Calculated properties

Q: What does DFT-r2SCAN give for (100) cleavage through a layer of substitutional Mn on Mo sites in cubic Mo (Im-3m) (2.52 Mn atoms/nm² (1 per 4 primitive surface cells), charge-neutral supercell, cleaved between atomic layers 1.58 Å apart, Mn on the relaxed cleavage surface) (remark: r2SCAN probably overstates the clean faces' magnetism)?
A: The work function φ (of the face with Mn) is 3.71 eV.

Q: What does DFT-r2SCAN give for the (001) facet of orthorhombic Ni2Si (Pnma) (Co2Si-type, lattice axes b < a < c, slab thickness 21.0 Å, relaxed 1×1, cut between layers separated by 0.63 Å, Ni outermost on each side)?
A: The work function φ is 4.71 eV.
In the lab, Ni2Si (Pnma) shows a work function of 4.9 eV.

Task: estimate the RPBE on rescaled PBEsol geometries result for the (375) facet of cubic TiN (Fm-3m) (unreconstructed vicinal of Ti-terminated (111), edge termination lowest in energy in PBEsol at midpoint chemical potentials, minimum coordination 3 (on Ti), Δn_N = +1 per period relative to crystal and terraces) (remark: not checked against measurements).
Answer: work function φ 3.71 eV
Measurements on TiN (Fm-3m) find a work function of 4.7 eV.

Q: What does RPBE on rescaled PBEsol geometries give for the (354) surface of Pt (Fm-3m) (unreconstructed, vicinal to (111)) (remark: not checked against measurements)?
A: The work function φ is 5.37 eV.
Experimentally, Pt (Fm-3m) has a work function of 5.4 eV (approximate).

Task: estimate the DFT-r2SCAN result for (111) cleavage through a layer of substitutional Ag on Rh sites in cubic Rh (Fm-3m) (4.0 Ag atoms/nm² (1 per 4 primitive surface cells), charge-neutral supercell, cleaved between atomic layers 2.19 Å apart, Ag on the relaxed cleavage surface) (remark: r2SCAN probably overstates the clean faces' magnetism).
Answer: work function φ (of the face with Ag) 5.00 eV

Task: estimate the DFT-r2SCAN result for the (100) facet of orthorhombic TiSi2 (Cmcm) (C49 structure, axes a < c < b, 15.9 Å slab, relaxed in the 1×1 cell, a cut that shares one atomic plane's atoms between the two sides, with 1 Ti and 1 Si per cell outermost on one side and 1 Ti and 3 Si per cell on the other) (remark: r2SCAN probably overstates the clean faces' magnetism).
Answer: work function φ (on the side cut with 1 Ti and 1 Si per cell outermost) 3.83 eV and work function φ (on the side cut with 1 Ti and 3 Si per cell outermost) 4.38 eV

Q: What does DFT-r2SCAN give for the (10-10) facet of hexagonal HfB2 (P6/mmm) (AlB2-type, 16.3 Å thick slab, relaxed (1×1) surface cell, cleaved between atomic layers 0.91 Å apart, one face Hf-terminated and the other B-terminated) (remark: r2SCAN probably overstates the clean faces' magnetism)?
A: The work function φ (on the side cut with Hf outermost) is 4.01 eV and the work function φ (on the side cut with B outermost) is 4.74 eV.

Q: What does r²SCAN+rVV10 on rescaled PBEsol geometries give for the (775) facet of cubic Ni (Fm-3m) (vicinal to (111), no surface reconstruction) (remark: not checked against measurements)?
A: The work function φ is 4.77 eV.
Experimentally, Ni (Fm-3m) has a work function of 5 eV (approximate, surface before oxidation).

Task: estimate the DFT-r2SCAN result for (111) cleavage through a layer of substitutional Ag on Ir sites in cubic Ir (Fm-3m) (3.91 Ag atoms/nm² (1 per 4 primitive surface cells), charge-neutral supercell, cleaved between atomic layers 2.22 Å apart, Ag on the relaxed cleavage surface).
Answer: work function φ (of the face with Ag) 5.30 eV